Task: estimate the DFT-LDA result for W₂Ru₂CuAl₃ (P4mm).
Answer: density of electronic states g(E) within roughly 0.2 eV on either side of the Fermi level 0.627 states/eV per atom

Task: estimate the DFT (PBEsol) result for rutile-type IrO₂ (uniaxially strained by +2% along [100]).
Answer: density of electronic states g(E) within roughly 0.2 eV on either side of the Fermi level 0.479 states/eV per atom, orientationally averaged unscreened plasma frequency 3.934 eV, (ρλ)_avg over directions 11.88 10⁻¹⁶ Ω m², strain energy per atom 1.307 meV/atom and uniaxial stress (tension positive) 2.051 GPa

Q: What does r2SCAN meta-GGA give for ZnSe (P6₃/mmc)?
A: The density of electronic states g(E) within roughly 0.2 eV on either side of the Fermi level is 0.073 states/eV per atom.

Task: estimate the DFT (PBEsol) result for Ta5Au (C2/m).
Answer: density of electronic states g(E) within roughly 0.2 eV on either side of the Fermi level 0.804 states/eV per atom, G_VRH 67.81 GPa, Young's modulus E in the Hill approximation 184.0 GPa, Poisson's ratio (Voigt–Reuss–Hill average) 0.357, longitudinal wave velocity of the polycrystalline aggregate 4.185 km s⁻¹ and v_t (polycrystal) 1.974 km s⁻¹

Q: What does TM give for TaPt2SSe5 (P3m1) (+1.6% biaxial strain in the (0001) plane, other dimensions held)?
A: The density of electronic states g(E) within roughly 0.2 eV on either side of the Fermi level is 0.269 states/eV per atom.

Q: What does rMS-RPBEl give for Ga₂NAs (P3m1) (+1% biaxial strain parallel to (0001))?
A: The density of electronic states g(E) within roughly 0.2 eV on either side of the Fermi level is 0.138 states/eV per atom, the strain energy per atom is 1.678 meV/atom and the mean in-plane stress σ_∥ (positive = tensile) is 1.482 GPa.

Task: estimate the DFT (PBEsol) result for LaFeGe₃ (I4mm) (-0.75% biaxial strain parallel to (001)).
Answer: density of electronic states g(E) within roughly 0.2 eV on either side of the Fermi level 0.484 states/eV per atom, strain energy per atom 1.283 meV/atom and mean in-plane stress σ_∥ (positive = tensile) -1.559 GPa

Q: What does mBEEF give for L12-ordered Au₃Cu (under biaxial strain of +2% in the (110) plane, other dimensions fixed) (remark: doubtful: the k-mesh, or the interpolation on it, may be too coarse)?
A: The density of electronic states g(E) within roughly 0.2 eV on either side of the Fermi level is 0.319 states/eV per atom and the ⟨v_F⟩ is 8.542 10⁵ m/s.

Q: What does LAK give for ZrNi₂Sn (Fm3̄m) (lattice fixed to that of NbNi₂Sn)?
A: The density of electronic states g(E) within roughly 0.2 eV on either side of the Fermi level is 0.536 states/eV per atom, the ⟨v_F⟩ is 3.780 10⁵ m/s and the maximum site-projected spin moment is 0.000 Bohr magnetons.

Task: estimate the DFT (PBEsol) result for cubic BaFeO3 (Pm-3m).
Answer: density of electronic states g(E) within roughly 0.2 eV on either side of the Fermi level 0.230 states/eV per atom, spin polarization around the Fermi energy -23.28 % and maximum site-projected spin moment 2.837 Bohr magnetons

Task: estimate the SCAN+rVV10 result for Hf₄N (Pm3̄m) (uniaxially strained by -1.5% along [001]).
Answer: density of electronic states g(E) within roughly 0.2 eV on either side of the Fermi level 0.815 states/eV per atom, strain energy per atom 2.000 meV/atom and uniaxial stress (tension positive) -3.143 GPa

Q: What does r2SCAN meta-GGA give for La2TeS (R3m) (on the lattice of Y2TeS)?
A: The density of electronic states g(E) within roughly 0.2 eV on either side of the Fermi level is 0.164 states/eV per atom and the ⟨v_F⟩ is 3.618 10⁵ m/s.

Task: estimate the WC result for TiNi₂Al (P6₃/mmc).
Answer: density of electronic states g(E) within roughly 0.2 eV on either side of the Fermi level 0.714 states/eV per atom

Task: estimate the WC result for Zr₂InN MAX phase (-1.5% biaxial strain parallel to (0001)).
Answer: density of electronic states g(E) within roughly 0.2 eV on either side of the Fermi level 0.382 states/eV per atom

Task: estimate the r2SCAN+D3(BJ)-ATM+SOC result for BaAgAu₂Ga (I4̄m2).
Answer: density of electronic states g(E) within roughly 0.2 eV on either side of the Fermi level 0.396 states/eV per atom

Task: estimate the DFT (PBEsol) result for NbIrGa (P6̄2m).
Answer: density of electronic states g(E) within roughly 0.2 eV on either side of the Fermi level 0.377 states/eV per atom, G_VRH 105.3 GPa, Young's modulus E in the Hill approximation 274.5 GPa, single-crystal elastic constant C11 401.3 GPa, single-crystal elastic constant C12 191.9 GPa and single-crystal elastic constant C13 138.8 GPa